| Formula | Symmetry | Method | Remark | Net moment [μB/atom] | lab value |
|---|---|---|---|---|---|
| Mo3Ni3C | Fd-3m | DFT (r2SCAN) | the magnetic order is undecided | 0.1 | - |
| Tm7Ta8VC16 | P-1 | DFT (r2SCAN) | 4f moments left out | 0.0 | - |
| Li₁₂Fe₄(HPO₄)₃(NO₃)(PO₄)₄(OH) | P1 | r2SCAN+U | - | 0.0 | - |
| In₃₆IrTe₁₈Se₁₇ | P3m1 | r2SCAN+rVV10 | - | 0.0 | - |
| GdCuO₃ | R3̄c | hybrid DFT (HSE06) | - | 0.0 | - |
| Sc₅Ge₄ | Pnma | DFT (r2SCAN) | - | 0.0 | - |
| BeZnSn₂As₄ | I4̄ | DFT (r2SCAN) | - | 0.0 | - |
| AlSiS | R3̄m | DFT (r2SCAN) | - | 0.0 | - |
| Lu₂V₂O₇ | C2/m | r2SCAN+rVV10 | the magnetic order is undecided | 0.2 | Lu2V2O7 (pyrochlore, Fd-3m): saturation moment per atom 0.169 μB (4.2 K) |
| Zn15OsO16 | P1 | DFT (r2SCAN) | the magnetic order is undecided | 0.1 | - |
| YZnGe | P6₃/mmc | revTPSS | - | 0.0 | - |
| Ba₂AgScO₄ | P4/mmm | r2SCAN+rVV10 | - | 0.0 | - |
| Y₅Ir₂Te₂ | Cmce | DFT (r2SCAN) | the magnetic order is undecided | 0.1 | - |
| ScGa15Al16As32 | I-42m | r2SCANh | - | 0.0 | - |
| La₃MgN | Pm3̄m | DFT (PBEsol) | - | 0.0 | - |
| Ca₅Ge₂N₆ | C2/c | r2SCAN+rVV10 | - | 0.0 | - |
| CuZn3 | P3m1 | DFT (r2SCAN) | - | 0.0 | - |
| Mg₃SeS₂ | Cc | hybrid DFT (HSE06) | - | 0.0 | - |
| Ni₄Be₃Ge | P4/mmm | r2SCAN+rVV10 | - | 0.0 | - |
| strontium digallide | P6/mmm | r2SCAN+rVV10 | - | 0.0 | - |
| YPaRh₂ | P2₁/m | DFT (r2SCAN) | - | 0.0 | - |
| CrIn31P32 | Cmm2 | r2SCAN+rVV10 | - | 0.0 | - |
| Dy2AsS | Pmmn | r2SCAN+rVV10 | 4f moments left out | 0.0 | - |
| Ni3Cu7 | C2/m | DFT (r2SCAN) | - | 0.0 | - |
| PdCu₇ | Fm3̄m | DFT (r2SCAN) | - | 0.0 | - |
| In5Bi3 | I4/mcm | DFT-LDA | - | 0.0 | - |
| Sn7GeO8(SO4)8 | P-1 | r2SCANh | - | 0.0 | - |
| Cu2SiTe2Se | Cmc21 | DFT (r2SCAN) | - | 0.0 | - |
| TlAl7Te16O44 | P1 | DFT (r2SCAN) | - | 0.0 | - |
| WC-type ZrSe | P-6m2 | DFT (r2SCAN) | - | 0.0 | - |
| ordered SnSe₀.₂₅S₀.₇₅ | Pm | r2SCAN+rVV10 | - | 0.0 | - |
| Sr₂₄W₇SbO₄₈ | P1̄ | r2SCANh | the magnetic order is undecided | 0.0 | - |